DFT results

Co3PtGe4 in Pm, No. 6 by PET-OMat-S (machine-learned potential) -> θD from the mean sound velocity 353.9 K
orthorhombic perovskite RhSmO3, (100) surface plane, 8.6 Å film by GGA-PBEsol -> ⟨dNN⟩ 2.044 Å, z_max − z_min of the slab's atomic positions 7.676 Å, minimum nearest-neighbour distance 1.935 Å
A15 AlV3, Nb_Al, 1 in 8 by r²SCAN -> N(E) within ~0.4 eV of EF 1.290 states/eV per atom
copper mercury iodide (Cu2HgI4) in P-42m, No. 111, Ga_Hg, 1 in 4 by PET-OMat-S (machine-learned potential) -> substitution energy E_sub 0.04 eV
In5Ag4Au3 in Cm, No. 8, Cd_In (next to 4 Ag, 2 Au and 3 In), 1 in 15 by HSE -> substitution energy E_sub -0.02 eV
Zn2CuAg in R-3m, No. 166, (11-20) surface plane, 5.5 Å film by vdW-DF-C09 (remark: doubtful: it includes the strain energy of another functional's geometry) -> surface energy per unit area 1.69 J/m²
AlCuAg2Sc4 in R-3m, No. 166, Au_Ag, 1 in 8 by r2SCAN+D3(BJ)+SOC -> N(E) within ~0.4 eV of EF 0.722 states/eV per atom
anti-ThCr2Si2-type BiLa2O2, S_O, 1 in 10 by HSE -> N(E) within ~0.4 eV of EF 0.151 states/eV per atom
CaSb2O4 in C2/m, No. 12, neutral V_O (site 4 of 4), 28-atom cell by LDA -> computed electronic gap between occupied and empty levels 0.743 eV
Cu4Y3Si2 in C2/m, No. 12, (001) surface plane, 23.0 Å film by HSE (remark: doubtful: it includes the strain energy of another functional's geometry) -> surface energy per unit area 1.25 J/m²
ZnPd6Zr in P4/mmm, No. 123, neutral Pd_Zn, 32-atom cell by r2SCAN+rVV10 -> N(E) within ~0.4 eV of EF 0.626 states/eV per atom
VNb4TaN6 in R3, No. 146, neutral antisite vanadium on the Ta sublattice, 48-atom cell, from the pure elements by HSE (remark: doubtful: it includes the strain energy of another functional's geometry) -> defect formation enthalpy ΔHf 0.56 eV
Cs2TeCl4I2 in I4/mmm, No. 139, (101) surface plane, 6.3 Å film by r²SCAN -> surface energy per unit area 0.06 J/m²
TiIn7As5Sb3 in Cm, far pair by r²SCAN -> unit-cell edge length a 12.42 Å, b-axis length 8.866 Å, c-axis lattice parameter 18.72 Å, shortest Ti–Ti distance 6.081 Å
PtRhW in Imm2, No. 44, (110) surface plane, 8.9 Å film by HSE12s -> N(E) within ~0.2 eV of EF 0.637 states/eV per atom
ZnCaO2 in Pnma, No. 62, neutral V_O (5-fold site), 32-atom cell, from the pure elements by GGA-PBEsol -> defect formation enthalpy ΔHf 4.16 eV
PtNi3GeSi3 in R3 by r²SCAN -> unit-cell edge length a 6.493 Å, c-axis lattice parameter 8.162 Å
Cu3FeSe4 in P-43m by PBEsol+DMFT -> maximum long-time d-shell magnetic moment in the paramagnetic phase 2.341 Bohr magnetons, max. instantaneous d moment 2.688 Bohr magnetons
Zn6TeS5 in P31m by Stillinger-Weber (force field) -> shear sound speed (polycrystalline) 2.553 km/s, θD from the mean sound velocity 307.4 K
HfZrIr4Zn2 in P4/mmm, Ta substituting for Zr, 1 in 4 by HSE -> substitution energy E_sub 0.81 eV
PtFeZr2Sb2 in I-42d, No. 122, neutral Fe_i, 24-atom cell, from the pure elements by GGA-PBEsol -> defect formation enthalpy ΔHf 1.73 eV
hafnium nitride (HfN) in P6_3/mmc, No. 194, neutral V_Hf, 36-atom cell, Hf-rich by PET-MAD-S 1.6 (machine-learned potential) -> defect formation enthalpy ΔHf 3.37 eV
AlAu in Cmcm, No. 63, In_Al, 1 in 12 by r²SCAN (remark: doubtful) -> N(E) within ~0.4 eV of EF 0.244 states/eV per atom
CuAuMg4 in I422, No. 97, neutral Mg_Cu, 48-atom cell by r²SCAN -> N(E) within ~0.4 eV of EF 0.328 states/eV per atom
VTaN in P3m1, No. 156, neutral N_i, 27-atom cell, from the pure elements by PET-OMat-S (machine-learned potential) -> defect formation enthalpy ΔHf -1.03 eV
BaAgAlGe2 in I-4m2, neutral Ge-on-Al antisite, 25-atom cell by MGGAC -> N(E) within ~0.4 eV of EF 0.266 states/eV per atom
CaZnGe in P63/mmc, neutral Zn-on-Ge antisite, 24-atom cell by r²SCAN -> average outward displacement of the defect's nearest neighbors -0.024 Å, maximum atomic displacement in the host lattice 0.024 Å
sodium diselenide (NaSe) in P6_3/mmc, No. 194, (11-20) surface plane, 11.6 Å film by r²SCAN -> VBM depth below vacuum 4.41 eV
MoTaN in P4/nmm, No. 129, Sc_Ta, 1 in 8 by GGA-PBEsol -> N(E) within ~0.4 eV of EF 0.280 states/eV per atom
ordered Na0.625Li0.375 in Im-3m, No. 229, Bi_Na (next to 8 Na), 1 in 20 by GGA-PBEsol -> N(E) within ~0.4 eV of EF 0.454 states/eV per atom
RbMnAs in P4/nmm, neutral As vacancy, 24-atom cell by optB88-vdW (remark: doubtful: this method may have relaxed the cell to another structure than the given one) -> N(E) within ~0.4 eV of EF 0.508 states/eV per atom, spin polarisation in the vicinity of the Fermi level -1.62 %, net magnetic moment of the simulation cell (spin only) 0.590 Bohr magnetons, largest on-site spin moment 3.560 Bohr magnetons
Sn5Rh3Y2 in Cmc2_1, No. 36 by LDA -> N(E) within ~0.4 eV of EF 0.448 states/eV per atom